Computed values

At the LC-ωPBE-D3(BJ)/SMD//B3LYP-D4 with no outer waters level, the aqueous conversion of [Bi(C6H5O7)(H2O)4] (distorted capped trigonal prismatic, singlet, ligand bound by 1 alcohol O and 2 carboxyl O, protonated at carboxyl O) to [Bi(C6H5O7)(H2O)3] (octahedral, singlet, ligand bound by 1 alcohol O and 2 carboxyl O, protonated at carboxyl O) (balanced by liquid water; ligand, in any protonation state: citrate) (remark: not checked against measurements) shows a standard Gibbs energy difference (products − reactants) at 25 °C of -9.6 kJ mol⁻¹.